rhombohedral Bi1 Na1 O6 Sr3 in #167 / r2SCAN shifted to the HSE06 gap / refractive index at 589 nm (across c) 1.95 / refractive index at 589 nm (along c) 1.93
KAgNpS3 in Cmcm / r2SCAN shifted to the HSE06 gap / refractive index at 589 nm (along a) 3.07 / refractive index at 589 nm (along b) 2.33 / refractive index at 589 nm (along c) 3.01